Simulation summary

PET-OMat-S (machine-learned potential) gives La2PtCuGe2 (space group P-6m2, no. 187) a frequency of the lowest Γ-point optical mode (negative values denote imaginary frequencies) of -45.52 cm^-1.
DFT (PBEsol) predicts that Ra2LaSbO6 (space group R-3, no. 148) (ε = +1.5% along [11-20], all other strain components zero) has a frequency of the lowest Γ-point optical mode (negative values denote imaginary frequencies) of 29.19 cm^-1, an orientationally averaged electronic relative permittivity εr,∞ of 4.476 and an orientationally averaged refractive index in the long-wavelength limit of 2.116.
PET-MAD-S 1.6 (machine-learned potential) gives TiAlC (space group P4/nmm, no. 129) a frequency of the lowest Γ-point optical mode (negative values denote imaginary frequencies) of 196.2 cm^-1.
r2SCAN meta-GGA gives delafossite CuGaO2 (space group R-3m, no. 166) (+1.6% [0001] uniaxial strain) a frequency of the lowest Γ-point optical mode (negative values denote imaginary frequencies) of 132.7 cm^-1, an orientationally averaged electronic relative permittivity εr,∞ of 5.516, an orientationally averaged refractive index in the long-wavelength limit of 2.349 and a birefringence (ne − no) of -0.293.